Formula, Symmetry, Method, Elongation of the equilibrium crystal shape, Equilibrium morphology flatness, Surface area fraction of the dominant form on the equilibrium crystal shape [%], Weighted surface energy γ̄ (Wulff shape) [J/m²], E_f of a 5 nm nanoparticle [eV atom⁻¹], Sphericity (Wulff construction)
TiGe (titanium germanide), "Pnma, #62", r²SCAN+rVV10, 1.11, 1.035, 42, 1.53, -0.457, 0.90